Simulation summary

low-density a-InGaZnO4 model with ρ = 4.75 g·cm⁻³, H atom (neighbours In at 1.72 Å (which has 4 O), Zn at 2.15 Å (4 O); nearest O at 2.29 and 2.68 Å) at an O vacancy holding one H (charge -1; as H on metal; the missing O was bonded to 3 In; nearest metals In at 1.6 Å, In at 1.9 Å, In at 2.1 Å, Zn at 3.0 Å and Zn at 3.3 Å) by LAK on r2SCAN geometries (remark: such values missed their lab check, which had only other elements; a learned potential made the glass; it may ionize in a larger cell; metals trap two of the electrons, and in HSE06 such forms are almost never as stable as charge +1) → NQCC C_Q for ²H 0.075 MHz, asymmetry parameter of the nuclear quadrupole interaction 0.03